Computed values

According to r²SCAN+rVV10, C24H12I4N2 (space group P-1) has an E_hull of 388 meV/atom, a cohesive energy E_c of 5.23 eV per atom, a mass density of 2.38 g cm⁻³ and a formation enthalpy with spin-orbit coupling of 0.213 eV per atom. At the r²SCAN+rVV10 level, triclinic C14H17ClN2 (space group P-1, #2) shows a bulk elastic modulus of 14 GPa. According to r2SCAN, hexagonal CoLa2Si3 (space group P6/mmm, #191) has an enthalpy of formation of -0.7 eV per atom. At the r2SCAN level, TaCrNi (space group Amm2) shows an avg. Bader charge (Ta) of 0.76 e, an avg. Bader charge (Cr) of 0.04 e and an avg. Bader charge (Ni) of -0.79 e. According to r²SCAN+U, ZnMnF6 (space group P-31c) has a bulk elastic modulus of 49 GPa. At the r2SCAN level, fersmite (Nb2CaO6) shows an absolute value of eQV_zz/h at the niobium nucleus of 56.4 MHz and a max. NQR freq. (Nb) of 9.09 MHz. At the r2SCAN level, monoclinic Al3Ag (space group P2/c, #13) shows a V/N of 16 Å3/atom. According to r²SCAN+rVV10, monoclinic TlSbSiSe4 (space group P21/m, #11) has an E_hull of 35 meV/atom, a cohesive energy E_c of 3.39 eV per atom, a mass density of 5.75 g cm⁻³ and a formation enthalpy with spin-orbit coupling of -0.395 eV per atom. According to r²SCAN + spin-orbit coupling, monoclinic H6O2HfF6 (space group C2/c, #15) has a spin splitting of the valence band of 0.00 meV, a valence-band spin-splitting coefficient α of 0.00 eV Å, an energy separation of the spin-split conduction bands of 0.00 meV and a conduction-band spin-splitting coefficient α of 0.00 eV Å. According to r2SCAN, orthorhombic Sn5Nb (space group Pmma, #51) has a V/N of 25 Å3/atom. According to r2SCAN, orthorhombic ScZnKS3 (space group Cmcm, #63) has a r2SCAN gap without SOC of 2.43 eV. At the r2SCAN level, tetragonal NiMoCaP2 (space group I-4m2, #119) shows a Bader volume averaged over Ca sites of 13.9 Å3, a Bader volume averaged over Mo sites of 15.6 Å3, a Bader volume averaged over Ni sites of 12.8 Å3 and a Bader volume averaged over P sites of 21.8 Å3. According to r2SCAN, monoclinic AlZnBaF7 (space group P21/c, #14) has an electron DOS effective mass of 0.58 m0, a N_c at 300 K of 1.1e+19 per cm³, an E_CB2 − E_CB1 of 0.92 eV, a hole effective mass m_p* of 34 m0, a DOS effective mass m*_DOS (holes) of 23 m0 and an effective density of states for holes at T = 300 K of 2.8e+21 per cm³. According to r²SCAN+rVV10, orthorhombic GdK2Cl5 (space group Pnma, #62) has a site-projected magnetic moment of Gd of 6.96 Bohr magnetons. At the r²SCAN+rVV10 shifted to the HSE06 gap level, triclinic C12H7BrN2O2S (space group P-1, #2) shows an absorption threshold for vertical transitions at α = 1 μm⁻¹ of 3.37 eV, a calculated onset–gap separation (E_onset − E_gap) of 0.07 eV, an absorption threshold for vertical transitions at α = 10 μm⁻¹ of 4.43 eV, a direct optical absorption coefficient α at λ = 589 nm of 0.00 per μm and a limiting efficiency of a 0.5-micrometre-thick solar cell based on the direct absorption spectrum of 1.1 %. According to r2SCAN, the 193Ir Mössbauer spectrum of orthorhombic IrRuFe14 (space group Cmmm, #65) has an iridium isomer shift referenced to metallic iridium of 0.93 mm/s.